DFT results

formula; system; functional; remark; log10 of the uptake rate on Mo(110) over that on bare Al2O3 (250 °C); log10 of the uptake rate on Mo(110) over that on bare Al2O3 (400 °C); log10 of the uptake rate on Mo(110) over that on bare Al2O3 (550 °C)
bare Mo(110) versus bare amorphous Al2O3; initial uptake of MoF6 with no inhibitor, gas-phase precursor at a pressure of 10 Pa; transition-state theory on optB88-vdW//r²SCAN+rVV10 (no better than guessing on published processes); "r2SCAN+rVV10 missed its lab check on sticking probabilities; first steps on ideal surfaces, not a film's selectivity; one patch of a glass that a learned potential made; this approach missed its lab check on selectivity; uptake on Mo(110) may be too high; uptake on bare Al2O3 may be too high"; 0.0; 0.0; 0.0